Simulation summary

- Ba3Cr2O6 (R-3c): r²SCAN+U mean Bader charge on barium atoms 1.53 e, mean Bader charge on chromium atoms 1.77 e, mean Bader charge on oxygen atoms -1.36 e
- Ba6PdAg2Au (P21/c): r²SCAN ρλ along the worst axis 60.2 ×10⁻¹⁶ Ω m²
- K2TlAgBr4 (Cmcm): r²SCAN+rVV10 theoretical bandgap energy 3.4 eV
- CsCrF4 (P-62m): r²SCAN+U magnitude of the Cr quadrupole coupling constant 14.2 MHz, highest Cr NQR frequency 7.08 MHz